Task: estimate the r2SCAN+rVV10 result for the reaction Si-O + H2S → Si-SH + H-O of one molecule with one Si-O bond in a-SiOCN (11 at.% H, Si40O40N18C10H14 supercell) (for cleavage of one typical 1.66 Å bond between the Si under attack (bound to 2 O, 1 N, 1 C) and the departing O (bound to 2 Si, bond angle 120°)) (remark: the glass is a bond-switching model).
Answer: zero-point energy correction to the pre-reaction complex energy (relative to the free gas and the empty glass) 0.10 eV

Q: What does r2SCAN+rVV10 give for the reaction Si-O + NH3 → Si-NH2 + H-O of one molecule with one Si-O bond in amorphous Hf2Si2O5N2 (at one 1.59 Å bond picked as typical, with the attacked Si bonded to 4 O, and the leaving O to 1 Si and 1 Hf at an angle of 129° to the bond) (remark: a learned potential made the glass; other bonds change too)?
A: The zero-point energy correction to the pre-reaction complex energy (relative to the free gas and the empty glass) is 0.21 eV and the zero-point energy correction to the reaction energy (relative to the free gas and the empty glass) is 0.15 eV.

Q: What does r2SCAN+rVV10 give for the reaction Ge-O + HCl → Ge-Cl + H-O of one molecule with one Ge-O bond in GeO2 in non-crystalline form (one scissile bond of 1.75 Å selected for a low-lying transition state, with 4 O around the target Ge and 2 Ge around the leaving O, whose other bond is at 128° to it) (remark: a learned potential made the glass)?
A: The zero-point energy correction to the pre-reaction complex energy (relative to the free gas and the empty glass) is 0.05 eV and the zero-point energy correction to the reaction energy (relative to the free gas and the empty glass) is 0.12 eV.

Q: What does r2SCAN+rVV10 give for the reaction Ge-Se + HCl → Ge-Cl + H-Se of one molecule with one Ge-Se bond in amorphous GeSe (at one 2.4 Å bond picked as typical, with the attacked Ge bonded to 4 Se, and the leaving Se to 2 Ge at an angle of 98° to the bond) (remark: a learned potential made the glass)?
A: The zero-point energy correction to the pre-reaction complex energy (relative to the free gas and the empty glass) is 0.04 eV and the zero-point energy correction to the reaction energy (relative to the free gas and the empty glass) is 0.05 eV.

Task: estimate the r2SCAN+rVV10 result for the reaction Se-Se + HF → Se-F + H-Se of one molecule with one Se-Se bond in As2Se3 in non-crystalline form (one bond, 2.35 Å, low-TS site, attacked Se: 1 Se, 1 As, leaving Se: 1 Se, 1 As, at 92° to the bond) (remark: a learned potential made the glass).
Answer: zero-point energy correction to the pre-reaction complex energy (relative to the free gas and the empty glass) 0.04 eV

Q: What does r2SCAN+rVV10 give for the reaction Si-C + HBr → Si-Br + H-C of one molecule with one Si-C bond in hydrogenated amorphous silicon carbide (SiC:H) with 42% H (modelled as Si40C44H60) (at one 1.88 Å bond picked as typical, with the attacked Si bonded to 3 C and 1 Si, and the leaving C to 2 H and 2 Si at angles of 101°, 113° and 116° to the bond) (remark: the glass is a bond-switching model)?
A: The zero-point energy correction to the pre-reaction complex energy (relative to the free gas and the empty glass) is 0.08 eV and the zero-point energy correction to the reaction energy (relative to the free gas and the empty glass) is 0.16 eV.

Task: estimate the r2SCAN+rVV10 result for the reaction Si-C + CH3OH → Si-OCH3 + H-C of one molecule with one Si-C bond in H-free amorphous silicon oxycarbide with 9 at.% C (Si42C10O64 model) (one low-product-energy Si–C bond of 1.97 Å, attacked Si with 3 O and 1 C neighbours, leaving C with 4 Si neighbours, bond angles of 100°, 110° and 111° to it at the leaving C) (remark: the glass is a bond-switching model; other bonds change too).
Answer: zero-point energy correction to the pre-reaction complex energy (relative to the free gas and the empty glass) 0.07 eV

Task: estimate the r2SCAN+rVV10 result for the reaction Zn-O + H2O → Zn-OH + H-O of one molecule with one Zn-O bond in ZnSnO3 in non-crystalline form (one representative 2.06 Å bond forming angles of 86°, 109° and 118° at O, with 4 O ligands on the attacked Zn and 3 Zn and 1 Sn on the leaving O) (remark: a learned potential made the glass; other bonds change too).
Answer: zero-point energy correction to the pre-reaction complex energy (relative to the free gas and the empty glass) 0.09 eV, zero-point energy (ZPE) contribution to the transition state energy, referenced to the isolated molecule and the empty glass 0.10 eV and zero-point energy correction to the reaction energy (relative to the free gas and the empty glass) 0.13 eV